First-principles data

- gadolinium disilicate in P2₁/c, #14, Cdᵢ: r²SCAN binding energy of an extra cadmium atom to the host lattice -5.31 eV, excess volume of the cell with one added Cd atom over the pristine cell 40.3 Å³, change in the cell's net magnetic moment due to a single cadmium interstitial 0.00 μB
- Ti3SiN in Cmcm, interstitial Cd: r²SCAN (remark: with the framework broken) binding energy of an extra cadmium atom to the host lattice -7.15 eV